Computed values

In4Al2B2Sb5As3 (No. 44) by PBEsol+D3(BJ) => calculated VBM–CBM gap 0.00 eV
mitrofanovite Pt3Te4 (No. 166), Co-on-Pt substitution (Co_Pt) (next to 3 Pt and 3 Te), site fraction 1/12 by PBEsol+DMFT => largest screened d-shell local moment in the paramagnetic phase 0.384 μB, max. instantaneous d moment 1.426 μB
Cu2ZnSiS4 (Pmn21), I substituting for S (site 1 of 3), 6.25% I by DFT-PBEsol (remark: doubtful: the k-mesh, or the interpolation on it, may be too coarse) => net spin magnetic moment per cell 0.926 μB, largest single-site spin moment (m_max) 0.206 μB
Na2CdSiSe4 (I-42m), (001) surface, 9.9 Å film by DFT-r2SCAN => electron affinity χ 5.52 eV
Ta2CrC3 (No. 164), neutral Cr vacancy (V_Cr), 48-atom cell, chemical potentials of the pure elements by DFT-HSE06 (remark: doubtful: it includes the strain energy of another functional's geometry) => formation energy E_f 4.61 eV
Ti7As2S2 (No. 44) by DFT-PBEsol => DOS near EF (about ±0.4 eV) 0.646 states/eV per atom
Mg14InBi (P4/mmm), neutral Mg vacancy (site 5 of 5), 32-atom cell, from the pure elements by AM05 (remark: doubtful: it includes the strain energy of another functional's geometry) => formation energy E_f 0.74 eV
SrMg2Sn4 (No. 2), neutral Sr vacancy (V_Sr), 28-atom cell, chemical potentials of the pure elements by AM05 (remark: doubtful: it includes the strain energy of another functional's geometry) => formation energy E_f 2.26 eV
SrIrNiZn (R3m), (11-20) surface, 6.3 Å film by DFT-r2SCAN => calculated VBM–CBM gap 0.00 eV
HgI2, Cd substituting for Hg in a sheet, 1 in 8 by DFT-HSE06 => electron affinity χ 4.13 eV
ordered Ba0.5Ca0.5HfO3 (No. 44) by DFT-PBEsol => calculated largest energy gap near the Fermi level 4.023 eV, calculated E_LUMO − E_HOMO 4.023 eV
ordered Sn0.75Ge0.25O2 (No. 8), neutral O interstitial (O_i), 36-atom cell, chemical potentials of the pure elements by DFT-PBEsol => formation energy E_f 1.36 eV